Computed values

When Hf(Al) in Al2SbAs [P-4m2] (chemically ordered alloy) is calculated with HSE06 (remark: spin-orbit coupling matters here, and is left out; less sure for a partly filled d or f shell; this method missed its lab check), the (+/0) CTL above the VBM is 1.16 eV and the (+/0) CTL below the CBM is 0.18 eV.